Computed values

low-cristobalite SiO2 (101) facet terminated by single silanols at 4.9/nm², Hf atom (in C2H8HfInO3; bonded to 3 O, and to 2 O of the surface) of the adsorbed product of the step Hf-O-H* + InMe3 → Hf-O-InMe2* + CH4 (earlier: HfCl4 binds at O-H and loses Cl as HCl, then H2O replaces the grafted group's Cl with OH, releasing HCl (three times)), θ = 0.61 nm⁻²
functional: r2SCAN ΔSCF on r2SCAN+rVV10 geometries
remark: its lab check passed, but had no case like this; its calibration, in a metal, may not carry over; the product may have lower forms; less sure for a transition metal in a compound
BE(Hf 4f7/2) relative to E_vac of the surface prior to adsorption (single-line experimental calibration): 22.48 eV

monoclinic HfO2(-111) hydroxylated to 2.3 bridged and 2.3 terminal OH groups/nm², surface Hf atom (bonded to 6 O, and to F of the adsorbate; 1.7 Å below the adsorbate-free surface's top heavy atom; one of 2 alike) beside reacted ClF3 (split into ClF2 (on Hf) and F (on Hf)), θ = 0.76 nm⁻²
functional: PBEsol ΔSCF on r2SCAN+rVV10 geometries
remark: its lab check passed, but had no case like this; its calibration, in a metal, may not carry over; other products may be lower; less sure for a transition metal in a compound
BE(Hf 4f7/2) relative to E_vac of the surface prior to adsorption (single-line experimental calibration): 21.15 eV

(0001) surface of 4H-SiC with every top-layer Si atom terminated by a single OH, Hf atom (in C6H18HfN3; bonded to 3 N, and to 3 O of the surface) of the adsorbed product of the step O-H* + Hf(NMe2)4 → O-Hf(NMe2)3* + HNMe2, θ = 1.02 nm⁻²
functional: HSE06 ΔSCF on r2SCAN+rVV10 geometries
remark: its lab check passed, but had no case like this; an idealized termination; its calibration, in a metal, may not carry over; the product may have lower forms; less sure for a transition metal in a compound
BE(Hf 4f7/2) relative to E_vac of the surface prior to adsorption (single-line experimental calibration): 20.38 eV

pristine MgO(100), Hf atom (bonded to 4 N, and to O of the surface) of intact adsorbed Hf(NMe2)4, θ = 0.71 nm⁻²
functional: HSE06 ΔSCF on r2SCAN+rVV10 geometries
remark: its lab check passed, but had no case like this; its calibration, in a metal, may not carry over; less sure for a transition metal in a compound
BE(Hf 4f7/2) relative to E_vac of the surface prior to adsorption (single-line experimental calibration): 20.05 eV

pristine aluminum (111) substrate, Hf atom (in C6H18HfN3; bonded to 3 N, and to 3 Al of the surface) of the adsorbed product of the step Hf(NMe2)4 → Hf(NMe2)3* + NMe2*, θ = 0.91 nm⁻²
functional: RPBE ΔSCF on r2SCAN+rVV10 geometries
remark: its lab check passed, but had no case like this; its calibration, in a metal, may not carry over; the product may have lower forms; less sure for a transition metal in a compound
E_B(Hf 4f7/2) (E_F = 0, calibrated to one experimental line): 15.25 eV

La2O3(0001) (hexagonal, hydroxylated, 10.0 OH/nm²), Hf atom (in C6H16HfN2; bonded to 2 N, and to 3 O of the surface) of the adsorbed product of the step O-H* + O-Hf(NEtMe)3* → (O)2Hf(NEtMe)2* + HNEtMe (earlier: Hf(NEtMe)4 binds at O-H and loses NEtMe as HNEtMe), θ = 0.83 nm⁻²
functional: r2SCAN ΔSCF on r2SCAN+rVV10 geometries
remark: its lab check passed, but had no case like this; one of several forms of this termination; the surface is metastable, as it has a lower form; its calibration, in a metal, may not carry over; the product may have lower forms; a little less sure, as it converged slowly; less sure for a transition metal in a compound
BE(Hf 4f7/2) relative to E_vac of the surface prior to adsorption (single-line experimental calibration): 18.49 eV

β-Si3N4 (0001) facet functionalized with NH2 at 6.0/nm² and NH at 6.0/nm², Hf atom (bonded to 4 Br, and to N of the surface) of intact adsorbed HfBr4, θ = 0.67 nm⁻²
functional: r2SCAN ΔSCF on r2SCAN+rVV10 geometries
remark: its lab check passed, but had no case like this; its calibration, in a metal, may not carry over; less sure, as electrons probably drifted into a level that the hole pulls down; less sure for a transition metal in a compound
BE(Hf 4f7/2) relative to E_vac of the surface prior to adsorption (single-line experimental calibration): 21.32 eV

TiN(111), with a full layer of NH in the places of the next N, Hf atom (in C6H18HfN3; bonded to 3 N, and to 3 N of the surface) of the adsorbed product of the step N-H* + Hf(NMe2)4 → N-Hf(NMe2)3* + HNMe2, coverage 1.08 per nm²
functional: RPBE ΔSCF on r2SCAN+rVV10 geometries
remark: its lab check passed, but had no case like this; an idealized termination; its calibration, in a metal, may not carry over; the product may have lower forms; less sure for a transition metal in a compound
E_B(Hf 4f7/2) (E_F = 0, calibrated to one experimental line): 15.42 eV